According to PBE, a (010)-oriented MnP-type PdGe surface (slab thickness = 3.5 Å) has a workfunction of 4.45 eV. At the PBEsol level, a (0001)-oriented Fe$_{3}$Ni$_{2}$ surface (space group R$\bar{3}$m, No. 166) (slab thickness = 12.1 Å) shows a workfunction of 3.90 eV.